With r2SCAN+rVV10, we obtain for HF/AlN(101̄0) (9.7 molecules nm⁻² adsorbed on the clean surface) (0.93 nm² supercell) (remark: a rebuilt layer, which a real surface needn't reach) a mean QTAIM (Bader) atomic charge of added F bonded to 1 Al of -0.89 e and an average F-Al distance for added F with 1 bonded Al neighbors of 1.675 Å.
Calculations on one He atom in amorphous Si₃₆O₇₅H₆ cell representing SiO₂ with one OH per six silicon atoms (solute at rest in its lowest-energy site in one amorphous cell, centred 2.94 Å from the nearest atom of the solute-free host, minimum solute–host separation r(He–O) = 2.96 Å) with r2SCAN+rVV10 (remark: the glass is a bond-switching model) yield a Bader atomic charge Q(He) of -0.01 e, a maximum atomic displacement of the glass of 0.03 Å and an energy cost of deforming the glass of 0.00 eV.
With LAK on r2SCAN geometries, we obtain for an O atom (bonded to 3 In and 1 Zn; 3.51 Å from the defect) at interstitial H (charge -1; as a hydroxyl; nearest metals Zn at 2.3 Å, In at 2.5 Å, In at 2.6 Å, In at 2.8 Å and In at 2.8 Å) in amorphous In-Zn oxide (In:Zn = 1:1) (remark: such values missed their lab check; a learned potential made the glass; metals trap two of the electrons, and in HSE06 such forms are almost never as stable as charge +1; includes a lasting rearrangement of the glass) a C_Q(¹⁷O) of 1.92 MHz.
Calculations on the aqueous cleavage of the Si-O bond of Si(OH)3-OSiH3 (a cluster model of SiO2) by acetic acid (3 further explicit waters, etchant at 1 mol/L, associative path) with LC-ωPBE-D3(BJ)/SMD//B3LYP-D4 (remark: this method missed its lab check; in ωB97M-V/SMD it lies below a neighboring minimum, so is no barrier from that side) yield a free-energy change from the separated reactants to the second transition state (Si–O bond scission accompanied by hydrogen transfer) at 25 °C of 77.2 kJ mol⁻¹.
With ωB97M(2)//PBE0-D3(BJ), we obtain for the gas-phase reaction RhCl3 → RhCl2 + Cl (remark: not checked against measurements; a ground state's spin is unsure) a bond strength as the dissociation enthalpy at T = 298 K of 212.4 kJ mol⁻¹.
Calculations on the reaction Si-CH3 + HF → Si-F + CH4 of one molecule with one Si-CH3 bond in amorphous carbon-doped silicon oxide (SiCOH) with a methyl/Si molar ratio of one third (represented by Si₃₀C₁₀O₅₅H₃₀) (product of attack on Si bonded to 3 O and 1 C, at one 1.83 Å bond chosen for a low-energy TS, the leaving C linked to 3 H and 1 Si with angles of 109°, 111° and 113° to that bond) with r2SCAN+rVV10 (remark: the glass is a bond-switching model) yield a Si–F distance (attacked atom to the molecule's F) of 1.58 Å.
Calculations on the band of the bend of GeH bonded to Ge and two Si (mixed with the bend of GeH bonded to three Si; 2 modes per cell) at the reacting site before the step Si-H* + MoO2Cl2 → Si-MoO2Cl* + HCl on Si0.5Ge0.5(100)-(2×1), with one H on each dimer atom (1.2 nm² cell) with rev-vdW-DF2 (remark: one random arrangement of the alloy) yield an intensity-weighted average harmonic wavenumber of 538 cm^-1.
With r2SCAN-D4//ωB97X-D3(BJ), we obtain for the gas-phase dissociative electron attachment e⁻ + Mo(dmae)2 → Mo(dmae) + dmae⁻ (dmae: 2-dimethylaminoethoxo) (remark: not checked against measurements; a ground state's spin is unsure) a 0 K thermochemical threshold energy of 3.12 eV.
Calculations on the first transition state in the aqueous cleavage of the Ge-O bond of Ge(OH)2F-OSiH3 (a cluster model of SiGe's oxide) by HCl (3 further explicit waters, etchant at 1 mol/L, its parts already together, associative path; at this point: Ge-Cl forms) with B3LYP-D4/C-PCM yield a distance between the central Ge and the leaving O of 1.741 Å, an imaginary frequency magnitude of 61 cm^-1, a Ge···Cl distance for the bond being formed of 3.275 Å and a forming bond–leaving group bond angle of 83 °.
Calculations on CH₃C(CH₂)CHC(CH₂)(CH₃)O* dissociation into CH₃C(CH)CH₂* and CH₃C(CH₂)O* on Ru(101̄5) with harmonic transition-state theory on RPBE//rev-vdW-DF2 yield a log₁₀ of the forward rate constant k_f (s⁻¹) at 200 °C of 5.4, a log₁₀ of the forward rate constant k_f (s⁻¹) at 300 °C of 6.8, a log₁₀ of the forward rate constant k_f (s⁻¹) at 400 °C of 7.7 and a 300 °C reverse rate constant per site at unit coverages, log10(k/s⁻¹) of -3.4.
Calculations on the reaction HfCp(NMe2)3 → Hf(C5H5)(NMe2)2* + NMe2* (HfCp(NMe2)3 = (cyclopentadienyl)tris(dimethylamido)hafnium) at a full inhibitor layer of trichloro(propyl)silane (bound by Si(nPr)Cl3 → SiC3H7Cl2* + Cl*; 2.0 per nm²) on bare Cu(111) surface (surface cell area 1.48 nm²) with rev-vdW-DF2//r2SCAN+rVV10 (remark: not checked against measurements; a product has no bond to the surface, and might desorb; other bonds change too; the inhibitors move aside, over an unknown barrier) yield a final-state energy with products adsorbed, relative to reactants at infinite separation of -0.16 eV.
With r²SCAN, we obtain for the Ba_Hf-C_O associate in m-HfO₂ (charge +2, at a 3-fold site of O, C1 symmetry, local vibrational mode: the highest of 3, mainly a stretch of O-C) (remark: its lab check passed, but had no case like this; the structure may be metastable in r2SCAN) a mode frequency (harmonic) of 1333 cm^-1, a vibrational frequency in the harmonic approximation with the defect's C labelled as ¹³C rather than ¹²C of 1302 cm^-1 and a harmonic wavenumber after ¹⁶O → ¹⁸O isotopic substitution of one oxygen atom 1.29 Å from the defect's carbon of 1307 cm^-1.